Simulation summary

crystal	case	theory	remark	result
O dangling bond (backed by one Si) with Cl in place of the O near the interface of SiO2 on Si(110)	5.8 Å into the amorphous SiO2 from interface 1	HSE06	one site in one model; not checked against measurements	ΔE of passivation with Cl₂ and O₂ molecular references at E_F = E_midgap(Si), negative = exothermic -0.38 eV
Cl_O at a singly Al-coordinated O dangling-bond site near the amorphous Al₂O₃/1L-WSe₂ interface	1.2 Å into the amorphous Al2O3 from interface 2	r²SCAN+rVV10	one site in one model; the defect moves or rebonds away from this site; includes a wider rearrangement of the stack; not checked against measurements	passivation reaction energy (negative if exothermic) exchanging atoms with Cl2 molecules and O2 molecules (Fermi level at mid-gap of monolayer WSe2) 1.26 eV